Simulation summary

Within r2SCAN+rVV10, MnVTe3 (space group P21/m) is found to have a magnetic moment per atom of 1.20 Bohr magnetons per atom. Within DFT-r2SCAN, AmLiSe2 (space group #166) is found to have a real permittivity ε′ at 633 nm of 6.1 and an imaginary part of the dielectric function at 633 nm of 3.4. Within r2SCAN+rVV10, GeS2Tl (space group #62) is found to have an average Bader volume per Tl atom of 29.7 Å3, an average Bader volume per Ge atom of 15.9 Å3 and an average Bader volume per S atom of 28.0 Å3. Within DFT-r2SCAN, As2P3SSc6 (space group #12) is found to have an average QTAIM charge of Sc of 1.70 e, an average QTAIM charge of As of -1.68 e, an average QTAIM charge of P of -1.79 e and an average QTAIM charge of S of -1.47 e. Within DFT-r2SCAN, As4Hf3Ni2Pd2 (space group #6) is found to have a formation enthalpy of -0.83 eV atom⁻¹. LaSr4Te5 (space group #139) was studied in r2SCAN+rVV10, where its mean energy of the filled tellurium 5p states measured from the Fermi level equals -3.53 eV. Within r2SCAN+rVV10, C18H34N4O6 (space group #2) is found to have an electron effective mass m_n* (density of states) of 7.0 m₀, an effective conduction band density of states (300 K) of 4.6e+20 cm^-3, an energy offset of the second conduction band from the first of 2.04 eV, a hole effective mass of 31 m₀, a DOS effective mass m*_DOS (holes) of 15 m₀ and a VB effective density of states at 300 K of 1.5e+21 cm^-3. Ca8LaPd6 (space group #148) was studied in DFT-r2SCAN, where its D(E_F) equals 0.34 per eV per atom. CaNi2Zn3 (space group #191) was studied in DFT-r2SCAN, where its interband contribution to ε_2 at 3 eV equals 11 and its interband contribution to ε_2 at 5 eV equals 4.0. Within DFT-r2SCAN, Al4GaPd3Sr2 (space group #115) is found to have a shear modulus of 19.7 GPa, a Young's modulus (Y) of 54.7 GPa, a Poisson's ratio of 0.39, a crystallographic density D_x of 5.50 g/cm3, a bulk modulus B of 79.1 GPa and a universal anisotropy factor A_U of 0.81. CaFe2NpO6 (space group #1) was studied in r2SCAN+U, where its magnitude of m_s(Fe) with SOC equals 3.39 μ_B, its magnitude of m_s(Np) with SOC equals 1.09 μ_B and its net spin magnetic moment including spin–orbit interaction equals 0.94 μB per formula unit. Within DFT-r2SCAN, CuRu6Ta5 (space group #71) is found to have a bare intraband plasma frequency ħω_p of 3.04 eV, a minimum principal-axis bare plasma energy ħω_p,min of 2.52 eV, a lowest plasmon energy of 15.96 eV, a percentage of solar radiation absorbed by an opaque slab of 43 %, a luminous transmittance of a 10 nm thick film of 16 % and a hyperbolic bandwidth of 0.00 eV.